First-principles data

## the reaction Zn(C2H5)2F* → Zn(C2H5)2* + F* on Mo(110)
rev-vdW-DF2 results
remark: this method missed its lab check; a bond is so stretched that an adsorbate may be little more than its pieces; the path may not begin at the reactant's pose; no saddle was found on the path
peak energy of the proposed reaction pathway with respect to the adsorbed reactant: 0.00 eV

## β-silicon nitride (P6₃/m, hexagonal), complex formed by a nitrogen vacancy defect and phosphorus substituting for silicon, charge +1, spin 1/2, on the N site with 3 Si at a mean 1.74 Å, about C1 symmetry, nucleus: Si with 4 N at 1.73 Å, 5.89 Å from the atom with the most spin
r²SCAN on HSE06 geometries results
remark: this charge is never the stable one; the isotropic part lacks core polarization
isotropic hyperfine constant a(²⁹Si): -17.7 MHz
²⁹Si anisotropic HFCC A_aniso (A∥ = A_iso + 2A_aniso): -1.64 MHz

## F/Si(100)-(2×1) with F-Si-Si-F dimers, etch step (*Si)2CF2 + HF(g) → (*Si)CHF2 + *SiF (HF breaking the C-Si back bond; once the site has reacted with 1 F2; C in place of the reacting Si atom), 1.18 nm² cell
r²SCAN+rVV10 results
remark: not checked against measurements
reactant adsorption energy (negative if bound): -0.35 eV
E(product) − E(separated reactants): -1.24 eV

## titanium mononitride (Fm-3m, cubic), in tension along [100], other stresses relaxed
RPBE results
remark: not checked against measurements; in r2SCAN an instability sets in before the peak
critical engineering strain εc at peak tensile stress: 12.5 %

## gas-phase dissociative electron attachment e⁻ + Mo(NtBu)(OH) → Mo(NtBu) + OH⁻
PBE0-D3(BJ)//ωB97X-D3(BJ) results
remark: not checked against measurements; a ground state's spin is unsure
0 K thermochemical threshold energy: 3.63 eV

## gaseous BH2(iPr)
PBE0-D3(BJ) results
electric dipole moment: 0.67 D
ε_HOMO: -8.34 eV
calculated HOMO-LUMO separation: 7.10 eV
vibrational zero-point energy: 296.4 kJ/mol
standard entropy S° at 298 K: 308 J/(mol K)
harmonic IR peak position of the most intense band: 2638 cm-1

## gas-phase reaction AlMe2Cl(NCMe) → AlMe2Cl + MeCN, NCMe: acetonitrile
a collision-limit estimate on r²SCAN-D4//PBE0-D3(BJ) results
remark: not checked against measurements
log10(k∞,max/s⁻¹) at 200 °C: 7.9
log10(k∞,max/s⁻¹) at 300 °C: 9.6
log10(k∞,max/s⁻¹) at 400 °C: 10.7

## amorphous InGaZnO4 of low density (5.53 g/cm³), Ga atom (bonded to 4 O at 1.83 to 1.90 Å) (the higher in coupling of 2 such), defect-free, quenched sample 5
LAK on r²SCAN geometries results
remark: such values missed their lab check; a learned potential made the glass; the sign means little, as η is near 1
C_Q(⁷¹Ga): -10.2 MHz

## amorphous Al₂O₃ surface bearing 7.2 OH groups per nm², reaction Mo(MeCp)(CO)2(NO) → Mo(MeCp)(CO)(NO)* + CO (Mo(MeCp)(CO)2(NO) = dicarbonyl(methylcyclopentadienyl)(nitrosyl)molybdenum) at a full inhibitor layer of aniline (bound by aniline + OH* → C6H6N* + H2O; 4.5 per nm²), less one molecule per cell,, 1.11 nm² cell
ωB97M-V//r²SCAN+rVV10 results
remark: not checked against measurements; one patch of a glass that a learned potential made; the slab has a lower form
net reaction energy with reactants and products at infinite separation: 1.21 eV

## Al₂Lu (Fd-3m, cubic), single Al self-diffusion hop by the vacancy mechanism, 2.72 Å jump with fractional vector 0.25, 0, 0.25
RPBE + a wind-force scattering model results
remark: the same calculation in r2SCAN missed its lab check; its sign is often wrong in transition metals
electron-wind parameter K = ρZ_wind for I ∥ jump vector, counted negative when the wind drives the atom along the electron flow: -183 uOhm cm

## 3C-silicon carbide (F-43m, cubic), ruthenium substituting for silicon, with the pure elements as reservoirs
HSE06 results
remark: a hybrid suits this metal reservoir poorly; not checked against measurements
formation energy ΔEf with the Fermi level at the center of the bandgap: 3.77 eV
stable charge state q at midgap EF: 0.00 e
energy of formation for net charge +2 with the electron chemical potential at the VBM: 2.93 eV
energy of formation for net charge +1 with the electron chemical potential at the VBM: 2.96 eV
energy of formation for net charge 0 with the electron chemical potential at the VBM: 3.77 eV

## gallium(III) arsenide (F-43m, cubic), ordered alloy formed by replacing 1 out of every 8 Ga atoms with Zn, neutral Ga7ZnAs8 cell of symmetry F-43m, in tension along [111], other stresses relaxed
RPBE results
remark: not checked against measurements; earlier instabilities weren't tested
ideal tensile strength (first maximum of the true stress): 9.72 GPa
critical engineering strain εc at peak tensile stress: 15 %
Δσ_ideal/σ_ideal(pure host): 1.6 %